First-principles data

ThCr2Si2-type PrCo2Si2; DFT (r2SCAN); V/N 15.7 Å³/atom
HfMn5 in F-43m; DFT (r2SCAN); V/N 14.4 Å³/atom
CsBr4 in P21/c; r2SCAN+rVV10; V/N 36.0 Å³/atom
SrRu2Ga5 in Immm; DFT (r2SCAN); V/N 18.6 Å³/atom